DFT results

Calculations on H4InRb in I41/a with r²SCAN yield a m_e* (DOS) of 0.54 m₀, a conduction band effective density of states N_c at 300 K of 9.9e+18 cm⁻³, a spacing of the two lowest CBs of 0.01 eV, a hole effective mass m_h* of 1.3 m₀, a hole DOS effective mass of 3.2 m₀ and an effective density of states in the valence band at 300 K of 1.4e+20 cm⁻³.